Computed values

- ordered Al₀.₅In₁.₅O₃ [R3, No. 146], -2.4% biaxial strain in the (11-20) plane, other dimensions held: DFT-PBE mean in-plane stress σ_∥ (positive = tensile) -9.674 GPa
- MnI₂, sheet, on the lattice of CrI2: DFT-HSE06 ionization potential 6.28 eV